DFT results

Task: estimate the r²SCAN+U shifted to the HSE06 gap result for monoclinic CaNi₂O₄ (P2/c, no. 13).
Answer: refractive index extrapolated to infinite wavelength 2.31, high-frequency dielectric constant 5.31, real part of the complex refractive index at 589 nm 2.51, long-wavelength birefringence 0.264, birefringence Δn at 589 nm 0.350 and direct absorption edge (α = 1 μm⁻¹) 2.46 eV

Task: estimate the r²SCAN result for cubic RbNa₂Si₁₇ (Fd3̄m, no. 227).
Answer: σ_abs/V for a small spherical nanoparticle in water at λ = 400–700 nm 3.2 μm²/μm³ and σ_abs/V for a small spherical nanoparticle in water at λ = 700–1350 nm 15 μm²/μm³

Task: estimate the r²SCAN result for cubic Y₆In₂ON (Fm3̄m, no. 225).
Answer: unscreened intraband plasma energy 3.25 eV, lowest plasmon energy 0.72 eV, width of the transparent region above the plasmon frequency 0.00 eV, −ε_1/ε_2 at 633 nm 0.12, percentage of solar radiation absorbed by an opaque slab 50 % and luminous transmittance of a 10 nm thick film 24 %

Q: What does r²SCAN give for hexagonal TiNi₇ (P6̄m2, no. 187)?
A: The net spin moment is 0.30 Bohr magnetons per atom.

Q: What does r²SCAN give for monoclinic Ba₂Pd₆AgSb (C2/m, no. 12)?
A: The principal component of the electric field gradient at the antimony site is -13.0 ×10²¹ V/m², the (V_xx − V_yy)/V_zz at the Sb site is 0.37, the abs(C_Q) for Sb is 171 MHz and the highest-frequency Sb NQR line is 50.0 MHz.

Q: What does r²SCAN give for rhombohedral SrNi₂Ir (R3̄m, no. 166)?
A: The 3d orbital population per Ni atom (occupied states) is 8.8, the centroid of the occupied Ni 3d PDOS (E_F = 0) is -2.03 eV, the 5d orbital population per Ir atom (occupied states) is 8.2 and the centroid of the occupied Ir 5d PDOS (E_F = 0) is -3.03 eV.

Q: What does r²SCAN+rVV10 give for monoclinic Tl₃La₂NpTe₆ (C2/m, no. 12)?
A: The m_e* at 2° from a is 0.61 mₑ, the electron effective mass along b is 0.73 mₑ and the m_e* at 2° from the ab-plane normal is 2.4 mₑ.

Task: estimate the r²SCAN result for tetragonal NiCu₄Zn₅ (P4/mmm, no. 123).
Answer: density of states at the Fermi energy 0.31 per eV per atom

Q: What does r²SCAN give for AlB2-type U₂Ti?
A: The 11 component of the elastic stiffness tensor in Voigt notation is 321 GPa, the 12 component of the elastic stiffness tensor in Voigt notation is 77.0 GPa, the 13 component of the elastic stiffness tensor in Voigt notation is 29.3 GPa, the 33 component of the elastic stiffness tensor in Voigt notation is 327 GPa and the 44 component of the elastic stiffness tensor in Voigt notation is 147 GPa.

Q: What does r²SCAN+rVV10 give for triclinic In₂(C₂O₄)(SeO₃)₂·4H₂O (P1̄, no. 2)?
A: The average volume per atom is 10.5 Å³/atom.

Q: What does r²SCAN+rVV10 give for triclinic C₁₆H₂₄CoN₂O₁₄S₂ (P1̄, no. 2)?
A: The average partial charge on nitrogen by Bader partitioning is 0.29 e, the average partial charge on hydrogen by Bader partitioning is 0.37 e, the average partial charge on cobalt by Bader partitioning is 1.46 e, the average partial charge on carbon by Bader partitioning is 0.21 e, the average partial charge on oxygen by Bader partitioning is -1.05 e and the average partial charge on sulfur by Bader partitioning is 0.17 e.

Q: What does r²SCAN+rVV10 give for CsRbS (P4/nmm)?
A: The energy above the ground-state hull is 31 meV atom⁻¹, the cohesive energy per atom is 2.80 eV per atom and the D_calc is 3.39 g cm⁻³.

Q: What does r²SCAN give for cubic HfMoCo₄ (F4̄3m, no. 216)?
A: The saturation magnetisation μ_0M_s is 1.11 T and the P(E_F) is -39 %.

Task: estimate the r²SCAN+rVV10 result for orthorhombic Sr₃Sb₂O (Cmcm, no. 63).
Answer: width of the photon-energy range with hyperbolic dispersion 2.14 eV and average imaginary part of the interband relative permittivity (800–2500 nm) 1.7

Task: estimate the r²SCAN result for FrLi3S2 (C2/m).
Answer: principal component of the electric field gradient at the francium site -19.8 ×10²¹ V/m² and (V_xx − V_yy)/V_zz at the Fr site 0.08

Q: What does r²SCAN+rVV10 give for trigonal RbZnInCl₆ (P3̄1c, no. 163)?
A: The principal component of the electric field gradient at the chlorine site is -10.2 ×10²¹ V/m², the (V_xx − V_yy)/V_zz at the Cl site is 0.73, the abs(C_Q) for Cl is 20.1 MHz and the highest-frequency Cl NQR line is 10.9 MHz.

Task: estimate the r²SCAN result for Ti2Pd3Sn (P-3m1) (remark: metallic, and in good metals electrons carry most of the heat).
Answer: ratio of bulk modulus to shear modulus 6.48, longitudinal wave velocity 4.51 km/s, transverse sound velocity 1.61 km/s, average elastic wave velocity v_m 1.83 km/s, T_Debye 215 K and κ_L,min 0.67 W m⁻¹ K⁻¹

Q: What does r²SCAN give for rhombohedral Sm₄Ge₃S₁₂ (R3c, no. 161)?
A: The valence-band separation E_v1 − E_v2 is 0.00 eV.

Q: What does r²SCAN+rVV10 give for Cs2SnAs2 (Ibam)?
A: The calculated direct gap E_g^dir is 1.62 eV and the calculated E_gap with SO coupling is 1.32 eV.

Task: estimate the r²SCAN result for rhombohedral Ca₂Pd₆Si (R3̄m, no. 166).
Answer: bulk modulus K 118 GPa

Task: estimate the r²SCAN result for Rh2ZnSn (Fm-3m).
Answer: average partial charge on rhodium by Bader partitioning -0.65 e, average partial charge on zinc by Bader partitioning 0.52 e and average partial charge on tin by Bader partitioning 0.78 e

Task: estimate the r²SCAN result for ScTiP (Pnma).
Answer: density of states at the Fermi energy 0.46 per eV per atom

Q: What does r²SCAN+rVV10 give for monoclinic PbRuCl₆ (C2/m, no. 12)?
A: The principal component of the electric field gradient at the lead site is -18.9 ×10²¹ V/m², the (V_xx − V_yy)/V_zz at the Pb site is 0.19, the principal component of the electric field gradient at the ruthenium site is 15.7 ×10²¹ V/m², the (V_xx − V_yy)/V_zz at the Ru site is 0.87, the abs(C_Q) for Ru is 174 MHz and the highest-frequency Ru NQR line is 47.1 MHz.

Q: What does r²SCAN give for monoclinic La₃Pd₄In₇ (C2/m, no. 12)?
A: The ΔE_f is -0.76 eV per atom.